Calculated properties

| formula | space group | case | functional | remark | result |
|---|---|---|---|---|---|
| a-InGaZnO (In:Ga:Zn = 4:1:1) | - | O atom (neighbours Ga at 1.86 Å (which has 4 O), Zn at 2.14 Å (5 O), In at 2.24 Å (5 O), In at 2.27 Å (5 O); 3.03 Å from the defect) at an O vacancy (charge +1; the missing O was bonded to 3 In; nearest metals In at 1.8 Å, In at 2.3 Å, In at 2.7 Å, In at 3.8 Å and In at 3.9 Å) | LAK on r2SCAN geometries | not checked against measurements; a learned potential made the glass; it may ionize in a larger cell; this form is never the stable one in HSE06 | isotropic ¹⁷O hyperfine coupling -82.0 MHz; principal ¹⁷O hyperfine value (smallest in size) -72.0 MHz; principal ¹⁷O hyperfine value (middle in size) -72.0 MHz; principal ¹⁷O hyperfine value (largest in size) -102 MHz |
| Si(100)-(2×1), with one OH and one H on each dimer, and every OH on the same side of the row | - | F atom (in F4S, which has no bond to the surface; bonded to S; one of 2 alike) of reacted SF6 (split into F4S (with no bond to the surface) and 2 × F (on Si)), coverage 0.85 per nm² | r2SCAN on r2SCAN+rVV10 geometries | other products may be lower; less sure, as electrons probably drifted into a level that the hole pulls down | Bader charge of F (with the core hole, counting its charge) 0.05 e; adsorbate's gain of Bader electrons with the core hole (which overstates the charge transfer) 0.29 |
| fragmentation pathway [SiH₂ClI]⁺ → SiH₂I + [Cl]⁺ (gas phase) | - | - | ωB97M-V//ωB97X-D3(BJ) | not checked against measurements | dissociation energy at 0 K 7.98 eV |
| wurtzite AlN | P63mc | interstitial O, in the lowest form on its migration path | r2SCAN | not checked against measurements | relaxation volume (charge 0) 9.4 Å³ |
| Ta | No. 229 | F–vacancy complex, F next to 5 Ta | PBEsol on rescaled r2SCAN geometries | not checked against measurements | binding energy of interstitial F to the vacancy (positive if they attract, without zero-point energy) 2.13 eV; binding energy of interstitial F to the vacancy (positive if they attract, with zero-point energy from r2SCAN) 2.15 eV |
| aqueous cleavage of the Ge-S bond of Ge(OH)3-SGeH3 (a cluster model of sulfur-passivated germanium) by H2O2 (keeping its O-O bond) | - | 3 further explicit waters, etchant at 1 mol/L, associative path | ωB97M-V/SMD//B3LYP-D4 | this method missed its lab check | Gibbs energy barrier at 25 °C (largest rise from the reactants or any minimum reached first) 105.2 kJ/mol; log10 of the Eyring rate per bond in s⁻¹ (25 °C, 1 mol/L of etchant) -5.6; log10 of the second-order Eyring rate constant per bond in L mol⁻¹ s⁻¹ (25 °C, dilute limit) -5.6 |
| Rh(211) with adsorbed BH | - | - | RPBE//rev-vdW-DF2 | the same calculation in rev-vdW-DF2 missed its lab check | formation energy (against BH3(g) and H2(g)) -1.98 eV |
| a-SiO₂ with a surface OH coverage of 4.1 per nm² | - | reaction O-[C4H12NSi]* + TiCl4 → O-TiCl3* + [C4H12NSi]Cl at a full inhibitor layer of bis(dimethylamino)dimethylsilane (bound by SiMe2(NMe2)2 + H* → SiC4H12N* + C2H7N; 2.1 per nm²), less one molecule per cell,, 1.45 nm² cell | optB88-vdW//r2SCAN+rVV10 | not checked against measurements; one patch of a glass that a learned potential made; the reference layer relaxed to a lower form; the slab has a lower form | transition-state energy (relative to the separated reactants) 1.10 eV; activation barrier (from the adsorbed state) 1.61 eV; reaction energy (from the separated reactants to the adsorbed products) -0.10 eV; reaction energy (from the separated reactants to the separated products) 0.44 eV |
| bare Mo(110) | - | MoCl5 adsorbed on a full inhibitor layer of pyridine (bound by pyridine → C5H4N* + ½ H2; 4.6 per nm²), less one molecule per cell,, 1.54 nm² cell | transition-state theory on rev-vdW-DF2//r2SCAN+rVV10 | not checked against measurements; the adsorbed precursor is ionized, so this holds only at about one per cell; with estimated vibrations | Arrhenius activation energy of molecular desorption (400 °C) 1.84 eV; log10 of the rate constant of molecular desorption in s⁻¹ (250 °C) -1.0; log10 of the rate constant of molecular desorption in s⁻¹ (400 °C) 3.0; log10 of the rate constant of molecular desorption in s⁻¹ (550 °C) 5.5 |
| Mn adatom on a free-standing InSe monolayer containing a single top-layer Se vacancy | - | where it lands from above, in a periodic sheet of 63 atoms | r2SCAN+rVV10 | - | highest filled level relative to the vacuum (on the atom's side) -5.21 eV; lowest empty level relative to the vacuum (on the atom's side) -4.53 eV |
| Ga1 In1 O4 Zn1 | No. 10 | Hf_In-Zn_Ga complex, Ga and Zn ordered in rows, charge 0, on the In site with 6 O at 2.17 to 2.23 Å, atom: O with 3 Zn at 1.96 to 2.00 Å and 1 Hf at 2.22 Å, 2.0 Å from the defect | r2SCAN | - | Bader charge of O (ground state) -1.31 e; change in the Bader charge of O (from the perfect crystal) -0.01 e |
| gas-phase dissociative electron attachment e⁻ + AuMe2 → AuMe⁻ + CH3 | - | - | ωB97M-V//ωB97X-D3(BJ) | not checked against measurements | thermochemical threshold energy at 0 K 0.52 eV |
| gaseous InH2(PH3) | - | name: dihydrido(phosphine)indium | ωB97M-V//ωB97X-D3(BJ) | - | change in the cation's energy on relaxing from the neutral's geometry -0.89 eV; change in the anion's energy on relaxing from the neutral's geometry -0.51 eV |
| fourth intermediate in the aqueous oxidation of the Si-P bond of SiH2(OH)-PH2 (a cluster model of phosphorus-doped silicon) by peracetic acid | - | 3 further explicit waters, etchant at 1 mol/L, multistep oxidation; at this point: adduct after the oxidant has split | B3LYP-D4/C-PCM | - | Si-P distance (bond to the leaving group) 2.424 Å |
| Mn adatom on W(110) | - | - | r2SCAN+rVV10 | this method missed its lab check on barriers | hopping diffusion barrier in the easiest direction 0.344 eV |
| isolated neutral Ir–Pt diatomic system | - | lowest electronic state found, relative to the separate atoms | scalar-relativistic Hartree-Fock | not checked against measurements | interaction energy (0.45 Å apart) 7873.1 eV; interaction energy (0.5 Å apart) 5482.6 eV; interaction energy (0.6 Å apart) 2805.6 eV; interaction energy (0.7 Å apart) 1551.5 eV; interaction energy (0.8 Å apart) 893.9 eV; interaction energy (0.9 Å apart) 529.0 eV |
| amorphous Ga-Zn oxide (Ga:Zn = 1:5) | - | Ga atom (bonded to 4 O; 3.13 Å from the defect) at interstitial H (charge -1; as H on metal; nearest metals Ga at 1.6 Å, Zn at 2.0 Å, Zn at 2.8 Å, Zn at 2.9 Å and Zn at 3.1 Å) | HSE06 on r2SCAN geometries | such values missed their lab check; a learned potential made the glass; usually not the lowest form at this charge; includes a lasting rearrangement of the glass | quadrupole coupling C_Q of ⁷¹Ga -20.0 MHz |
| adsorbate-free Ir(111) | - | C atom (in CH3; bonded to 3 H, and to Ir of the surface) of the adsorbed product of the step Pt(MeCp)Me3 → Pt(MeCp)Me2* + Me*, coverage 0.98 per nm² | RPBE ΔSCF on r2SCAN+rVV10 geometries | not checked against measurements; the product may have lower forms | core-level C 1s binding-energy shift (relative to C bonded to 3 H and C in gaseous Pt(MeCp)Me3, after adding the adsorbate-free surface's work function) -2.45 eV |
| a-InGaZnO (In:Ga:Zn = 10:1:1) | - | O atom (bonded to 4 In at 2.12 to 2.38 Å), defect-free, quenched sample 1 | r2SCAN | such values missed their lab check; a learned potential made the glass | quadrupole coupling C_Q of ¹⁷O 3.55 MHz; field-gradient asymmetry η 0.09 |
| the transition state for diffusion of H into the Si-terminated TaSi2(10-12) surface | - | 1.0 H atoms/nm², between its most stable site up to 2.15 Å deep and that 2.15 to 4.3 Å deep | rev-vdW-DF2 | - | vibrational frequency of H in the fixed host (lower of two modes across the path) 460 cm⁻¹; vibrational frequency of H in the fixed host (higher of two modes across the path) 2143 cm⁻¹ |
| gaseous CH3CN | - | 10 Pa in 100 Pa of N2 | unimolecular rate theory on PBE0-D3(BJ) | the same calculation in ωB97M-V missed its lab check on main-group rates; faster routes may be missing | log10 of an upper bound on the total one-step unimolecular decomposition rate in s⁻¹ (100 °C) -38.1; log10 of an upper bound on the total one-step unimolecular decomposition rate in s⁻¹ (200 °C) -27.0; log10 of an upper bound on the total one-step unimolecular decomposition rate in s⁻¹ (300 °C) -19.8; log10 of an upper bound on the total one-step unimolecular decomposition rate in s⁻¹ (400 °C) -14.8 |
| isolated neutral Nb–Pd diatomic system | - | lowest electronic state found, spin-unrestricted | scalar-relativistic r2SCAN | spin-contaminated, so the true ground state's may differ | net number of unpaired spins (0.45 Å apart) 1 |
| a C dangling bond (backed by three Si) near the interface of nitrided SiO2 on the polar faces of 4H-SiC | - | 0.9 Å into the 4H-SiC from interface 2, the C face, (000-1), of 4H-SiC against nitrided SiO2, total charge 0, reaction: C• + H2 → C-H + H | LC-ωPBE | one path at one site in one model; the same calculation in HSE06 missed its lab check | forward barrier 0.23 eV; reverse barrier 0.25 eV; reaction energy (final less initial state) -0.02 eV |
| gas-phase reaction YCl3(AsH3) → YCl3 + AsH3 | - | - | PBE0-D3(BJ) | - | Y-As distance to the leaving ligand in the reactant 2.989 Å; total Wiberg-Mayer bond order to the leaving ligand 0.45; relaxed force constant of the bond that breaks 48 N/m; Bader charge on the leaving ligand in the reactant 0.10 e; electronic dissociation energy to unrelaxed fragments 86 kJ/mol |